| crystal | space group | theory | result |
|---|---|---|---|
| FeF3 | P6322, No. 182 | r2SCAN+U | net magnetization 0.0 μ_B/atom |
| AlTiSe3 | P21/m, No. 11 | r2SCAN+rVV10 | cell volume per atom 23 A^3/atom |